r2SCAN gives rhombohedral ordered LiMg0.5Zn0.5H3 (space group R3) a crystallographic density Dx of 2.056 g/cm3, a mean NN distance of 1.853 Å, a cell parameter a of 4.850 Å, a c-axis length of 13.04 Å, a mean interatomic distance between magnesium and its 6 nearest neighbouring atoms of 1.959 Å and a mean interatomic distance between zinc and its 6 nearest neighbouring atoms of 1.848 Å. r2SCAN gives orthorhombic Hf2ZrN (space group Cmmm) (+1.2% uniaxial strain along [010]) a minimum optical phonon frequency ω_min at the Γ point (imaginary modes negative) of 114.2 cm⁻¹.